Calculated properties

Q: What does NEVPT2 give for Ba₂In₂O₅ (Ima2) (ion: Cr3+, site: In)?
A: The energy of Cr³⁺'s ⁴T2 band is 1.70 eV and the energy of Cr³⁺'s ⁴T1(F) band is 2.71 eV.

Q: What does NEVPT2 give for CrVO4-type InO₄P?
A: The energy of Cr³⁺'s ⁴T2 band is 1.66 eV and the energy of Cr³⁺'s ⁴T1(F) band is 2.71 eV.